Simulation summary

Zr2Ti2SeS7 (space group Cm, no. 8) by rev-vdW-DF2 => atomic volume 21.1 Å3/atom
Hf2S3Se (space group P-3m1, no. 164) by rev-vdW-DF2 => atomic volume 23.0 Å3/atom
Mg-Rh-Cu compound Mg3RhCu2 (space group P-3m1, no. 164) by DFT-PBEsol => atomic volume 14.9 Å3/atom
V2Pd3 (space group Cmcm) by MEAM (force field) => atomic volume 14.4 Å3/atom
Hf-Ga-Bi compound Hf6GaBi2 (space group P-62m, no. 189) by PET-OMAD-S (machine-learned potential) => atomic volume 21.5 Å3/atom
IrNi6Cu (space group Fmmm) by MACE-MPA-0 (machine-learned potential) => atomic volume 11.6 Å3/atom
Zr-Ag-Al compound ZrAgAl (space group Cmcm, no. 63) by DFT-r2SCAN => atomic volume 18.4 Å3/atom
Al2GeTe (space group I-42d, no. 122) by DFT-r2SCAN => atomic volume 26.8 Å3/atom
magnesium selenide (space group I-43m, no. 217) by LAK => atomic volume 33.1 Å3/atom
Cd2Zn3S2Se3 (space group Imm2) by DFT-PBEsol => atomic volume 23.2 Å3/atom
La-Co-Ir compound La2Co3Ir (space group R-3m, no. 166) by MACE-MPA-0 (machine-learned potential) => atomic volume 17.2 Å3/atom
tantalum niobium tungsten carbide (Ta2NbWC3) (space group R3m, no. 160) by PET-MAD-S 1.6 (machine-learned potential) => atomic volume 12.0 Å3/atom